DFT results

Compound & System & Functional & Remark & Result \\
\hline
the reaction Pt(MeCp)* → Pt(cyclo[C(CH2)CHCHCHCH])* + H* on Pt(111) & - & r2SCAN+rVV10//rev-vdW-DF2 & the same calculation in rev-vdW-DF2 missed its lab check; the barrier may be too low, as DFT didn't follow the whole path & activation barrier from the adsorbed reactant 0.82 eV \\
the reaction CH3CHCH2NCH3* → CH3CHCHNCH3* + H* on Al/Cu-terminated θ-CuAl2(101) & - & RPBE//rev-vdW-DF2 & the surface itself rearranges & activation barrier from the adsorbed reactant 1.06 eV \\
reaction Hf(Cp)* → Hf(cyclo[CCHCHCHCH])* + H* on Hf/N-terminated HfN(100) & - & RPBE//rev-vdW-DF2 & - & activation barrier from the adsorbed reactant 1.58 eV \\
surface step Cu(CH$_{3}$CH(CH$_{2}$)CH$_{3}$)* → Cu* + CH$_{3}$CH(CH$_{2}$)CH$_{3}$* on the Al/Cu-terminated η2-CuAl(001) surface (axes b < c < a) & - & r2SCAN+rVV10//rev-vdW-DF2 & the same calculation in rev-vdW-DF2 missed its lab check & activation barrier from the adsorbed reactant 0.86 eV \\
W(CH$_{3}$)Cl$_{5}$(a) → WCl$_{5}$(a) + CH$_{3}$(a) on the tungsten (110) surface & - & optB88-vdW//rev-vdW-DF2 & the same calculation in rev-vdW-DF2 missed its lab check; the path may rise further; the barrier may be far too high, as the path may not begin at the reactant's lowest pose; only an estimate, as no saddle converged & activation barrier from the adsorbed reactant 0.27 eV \\
dissociation of adsorbed CH$_{3}$CH$_{2}$OH into adsorbed CH$_{3}$CH$_{2}$O and H on CH$_{2}$CHCHCH$_{2}$-precovered Mo(110) (1.8 CH$_{2}$CHCHCH$_{2}$ per nm²) & surface cell area 1.12 nm² & rev-vdW-DF2 & this method missed its lab check on clean surfaces' barriers; the layer has a lower arrangement that the search missed & activation barrier from the adsorbed reactant 0.25 eV; reverse activation barrier from the separately adsorbed products 1.98 eV; energy of the transition state less that on the clean surface, both relative to the gas 0.12 eV \\
reaction Co(CH$_{2}$CHCH$_{2}$)(CO)$_{3}$* → Co(CH$_{2}$CHCH$_{2}$)(CO)$_{2}$* + CO* on Co/Si-terminated CoSi(100) precovered with 2.6 CH$_{2}$CHCH$_{2}$ per nm² & surface cell area 1.56 nm² & optB88-vdW//rev-vdW-DF2 & the same calculation in rev-vdW-DF2 missed its lab check on clean surfaces' barriers; the barrier may be too high, as the path starts above the reactants' lowest state & activation barrier from the adsorbed reactant 0.87 eV \\
dissociation of Ru(PF$_{3}$)$_{5}$* into Ru(PF$_{3}$)$_{4}$* and PF$_{3}$* on the Ru(0001) surface precovered with PF$_{3}$ at 1.9 nm⁻² & surface cell area 1.59 nm² & optB88-vdW//rev-vdW-DF2 & the same calculation in rev-vdW-DF2 missed its lab check on clean surfaces' barriers; the saddle is mainly another motion than the bond's breaking; further bonds break past the saddle & activation barrier from the adsorbed reactant 0.32 eV \\